Simulation summary

r2SCAN run on Rh3CuIn4 (I4/mmm) finished: field gradient Vzz (Cu) = 2.52 ×10²¹ V/m², field gradient's asymmetry (Cu) = 0.00, quadrupole coupling size (Cu) = 13.4 MHz, highest NQR line (Cu) = 6.71 MHz, field gradient Vzz (In) = 6.14 ×10²¹ V/m², field gradient's asymmetry (In) = 0.29
r2SCAN+rVV10 run on Na₄Bi₃VSe₈ (R3̄m) finished: field gradient Vzz (Bi) = 5.96 ×10²¹ V/m², field gradient's asymmetry (Bi) = 0.37, quadrupole coupling size (Bi) = 60.8 MHz, highest NQR line (Bi) = 10.0 MHz, field gradient Vzz (V) = 1.11 ×10²¹ V/m², field gradient's asymmetry (V) = 0.75